Computed values

Within DFT-HSE06, B at the Si position next to Mg at the Si position in β-trisilicon tetranitride (most stable configuration of each charge state) (remark: the pair may not be bound; not checked against measurements) is found to have a (−2/−3) thermodynamic transition level above the valence band edge of 2.64 eV, a shift per unit pressure of the (-2/-3) defect level measured from the valence band edge, ET − EV of 5 meV/GPa and a pressure dependence of the (-2/-3) level depth below EC, d(EC − ET)/dP of 8 meV/GPa.
Cd on Ti's site in rhombohedral BaTiO3 (R3m) was studied in DD-RSH-CAM, where its (0/−2) thermodynamic transition level above the valence band edge equals 1.52 eV and its (0/−2) thermodynamic transition level below the conduction band edge equals 3.67 eV.
Within DD-r2SCAN, Y at the Al position next to a N interstitial in aluminium nitride (most stable configuration of each charge state) (remark: not checked against measurements) is found to have a (+1/0) thermodynamic transition level above the valence band edge of 2.33 eV, a shift per unit pressure of the (+1/0) defect level measured from the valence band edge, ET − EV of -7 meV/GPa and a pressure dependence of the (+1/0) level depth below EC, d(EC − ET)/dP of 51 meV/GPa.
Interstitial Ru in tellurantimony (diantimony tritelluride) was studied in DFT-HSE06 (remark: an unsure finite-size correction; a lower state may be missing; spin-orbit coupling matters here, and is left out; less sure for a partly filled d or f shell; a charge may not be stable; this method missed its lab check), where its (+1/−2) thermodynamic transition level above the valence band edge equals 0.24 eV.
A substitutional Li atom in carbon (Fd-3m) (total spin moment of 1 μB in the -2 charge state and 0 μB in the -3 charge state) was studied in DFT-r2SCAN (remark: an unsure charge correction; this method missed its lab check), where its (−2/−3) thermodynamic transition level above the valence band edge equals 3.83 eV and its (−2/−3) thermodynamic transition level below the conduction band edge equals 0.53 eV.
Within DFT-HSE06, F at the O position next to a La vacancy in rhombohedral lanthanum aluminium oxide (most stable configuration of each charge state) (remark: not checked against measurements) is found to have a (−1/−2) thermodynamic transition level above the valence band edge of 0.63 eV.
Within DFT-r2SCAN, Ti at the Hf position next to interstitial H in hafnon (hafnium(IV) silicate) (most stable configuration of each charge state) (remark: the pair may not be bound; not checked against measurements) is found to have a (0/−2) thermodynamic transition level above the valence band edge of 4.35 eV, a shift per unit pressure of the (0/-2) defect level measured from the valence band edge, ET − EV of 8 meV/GPa and a pressure dependence of the (0/-2) level depth below EC, d(EC − ET)/dP of 17 meV/GPa.
an extra Co atom in amorphous Ge2As3Se5 (mean over cells' lowest sites) was studied in DFT-r2SCAN (remark: not checked against measurements; a learned potential made the glass; the guest binds to a flaw of the glass in some cells; charge or spin leaves the guest in some cells; inside a band), where its (+3/+2) thermodynamic transition level above the valence band edge equals -0.52 eV.
Within r2SCAN+rVV10 with spin–orbit coupling, OH on Se's site in free-standing monolayer GeSe (puckered) (remark: such values missed their lab check) is found to have a (+1/−1) thermodynamic transition level above the valence band edge of 0.60 eV, a (+1/−1) thermodynamic transition level below the conduction band edge of 0.97 eV and a (+1/-1) charge transition level relative to the vacuum level of -4.37 eV.
Within HISS, Sc on La's site in hexagonal La2O3 (P-3m1) (net spin 1 μB at charge +1 and 0 μB at charge 0) (remark: the host itself traps this carrier about as well; this method missed its lab check) is found to have a (+1/0) thermodynamic transition level above the valence band edge of 1.12 eV and a (+1/0) thermodynamic transition level below the conduction band edge of 4.78 eV.
Interstitial Pt in InAl3P4 (P-43m) (an ordered alloy) was studied in DFT-HSE06 (remark: a lower state may be missing; spin-orbit coupling matters here, and is left out; less sure for a partly filled d or f shell; the host's gap may be too narrow; this method missed its lab check), where its (+1/0) thermodynamic transition level above the valence band edge equals 0.63 eV and its (+1/0) thermodynamic transition level below the conduction band edge equals 1.77 eV.
Within G0W0@r2SCAN + r2SCAN relaxation energies, interstitial Pd in BN (F-43m) (remark: a lower state may be missing; not converged with the cell's size; less sure for a partly filled d or f shell; the host's gap may be too narrow; not checked against measurements) is found to have a (0/−2) thermodynamic transition level above the valence band edge of 5.26 eV.
Cl at the O position next to Nb at the Zr position in m-zirconium(IV) oxide (most stable configuration of each charge state) was studied in DFT-HSE06 (remark: not checked against measurements), where its (+1/0) thermodynamic transition level above the valence band edge equals 3.97 eV, its shift per unit pressure of the (+1/0) defect level measured from the valence band edge, ET − EV equals 8 meV/GPa and its pressure dependence of the (+1/0) level depth below EC, d(EC − ET)/dP equals -11 meV/GPa.
Ge at the Zn position in Zn4SeS3 (P-43m) (ordered phase of the alloy) was studied in DD-RSH-CAM, where its (+2/0) thermodynamic transition level above the valence band edge equals 1.96 eV and its (+2/0) thermodynamic transition level below the conduction band edge equals 1.75 eV.
Within HISS, a Ga vacancy next to interstitial F in gallium mononitride (total spin moment of 1 μB in the -1 charge state and 0 μB in the -2 charge state) (remark: this method missed its lab check) is found to have a (−1/−2) thermodynamic transition level above the valence band edge of 2.41 eV and a (−1/−2) thermodynamic transition level below the conduction band edge of 1.65 eV.
Within rev-vdW-DF2, free-standing single layer of 1T-HfSe2 with one adsorbed platinum atom (remark: depends on the cell's size; such values missed their lab check) is found to have a (+2/+1) thermodynamic transition level above the valence band edge of -0.38 eV, a (+2/+1) thermodynamic transition level below the conduction band edge of 0.95 eV, a (+2/+1) charge transition level relative to the vacuum level of -6.07 eV, a (+1/0) thermodynamic transition level above the valence band edge of -0.58 eV, a (+1/0) thermodynamic transition level below the conduction band edge of 1.14 eV and a (+1/0) charge transition level relative to the vacuum level of -6.27 eV.
Within DFT-HSE06, a Si vacancy next to interstitial F in 4H-carborundum (most stable configuration of each charge state) (remark: the spin is unsure; not checked against measurements) is found to have a (0/−1) thermodynamic transition level above the valence band edge of 1.84 eV, a shift per unit pressure of the (0/-1) defect level measured from the valence band edge, ET − EV of -2 meV/GPa and a pressure dependence of the (0/-1) level depth below EC, d(EC − ET)/dP of 4 meV/GPa.
Within DFT-r2SCAN, an In interstitial in indium monophosphide (most stable configuration of each charge state) is found to have a (+2/+1) thermodynamic transition level above the valence band edge of 0.59 eV, a shift per unit pressure of the (+2/+1) defect level measured from the valence band edge, ET − EV of -1 meV/GPa and a pressure dependence of the (+2/+1) level depth below EC, d(EC − ET)/dP of 86 meV/GPa.
Within DFT-r2SCAN, Fe at the Ga position next to Mg at the Ga position in β-gallium sesquioxide (C2/m) (most stable configuration of each charge state) (remark: not checked against measurements) is found to have a (+1/0) thermodynamic transition level above the valence band edge of 0.56 eV, a shift per unit pressure of the (+1/0) defect level measured from the valence band edge, ET − EV of 19 meV/GPa and a pressure dependence of the (+1/0) level depth below EC, d(EC − ET)/dP of 26 meV/GPa.
Within DFT-r2SCAN, a vacancy of F next to a vacancy of F in CaF2 (Fm-3m) (in its lowest form at each charge) (remark: not checked against measurements) is found to have a (0/−1) thermodynamic transition level above the valence band edge of 7.49 eV, a shift per unit pressure of the (0/-1) defect level measured from the valence band edge, ET − EV of 39 meV/GPa and a pressure dependence of the (0/-1) level depth below EC, d(EC − ET)/dP of 28 meV/GPa.
Within DD-RSH-CAM, interstitial Si in GaAlSb2 (P-4m2) (ordered phase of the alloy) (remark: a lower state may be missing; spin-orbit coupling matters here, and is left out; this method missed its lab check) is found to have a (+2/0) thermodynamic transition level above the valence band edge of 0.69 eV and a (+2/0) thermodynamic transition level below the conduction band edge of 0.47 eV.
Within DFT-HSE06, Rh at the Zr position in hafnium zirconate (P21) (ordered phase of the alloy) (remark: less sure for a partly filled d or f shell; the host's gap may be too narrow) is found to have a (+1/0) thermodynamic transition level above the valence band edge of 1.12 eV, a (+1/0) thermodynamic transition level below the conduction band edge of 4.62 eV, a (0/−1) thermodynamic transition level above the valence band edge of 1.91 eV, a (0/−1) thermodynamic transition level below the conduction band edge of 3.83 eV, a (−1/−2) thermodynamic transition level above the valence band edge of 3.60 eV and a (−1/−2) thermodynamic transition level below the conduction band edge of 2.13 eV.
Ir at the Ga position in gallium monophosphide (total spin moment of 1 μB in the +1 charge state and 0 μB in the 0 charge state) was studied in DFT-r2SCAN (remark: the spin is unsure; this method missed its lab check), where its (+1/0) thermodynamic transition level above the valence band edge equals 0.51 eV and its (+1/0) thermodynamic transition level below the conduction band edge equals 1.33 eV.
Within DD-r2SCAN, Mn at the Si position in disilicon dinitride oxide (Cmc21) (total spin moment of 2 μB in the +1 charge state and 3 μB in the 0 charge state) is found to have a (+1/0) thermodynamic transition level above the valence band edge of 1.32 eV and a (+1/0) thermodynamic transition level below the conduction band edge of 6.72 eV.